compound & space group & theory & computed difference between the minimum direct gap and the fundamental gap with the TASK functional [eV] \\
\hline
Li$_{2}$TiCl$_{6}$ & P-31m & TASK & 0.02 \\
CaSn2Cl6 & R-3m & TASK & 0.42 \\
Na$_{3}$GaF$_{6}$ & R3 & TASK & 0.03 \\
tetragonal YOF & - & TASK & 0.17 \\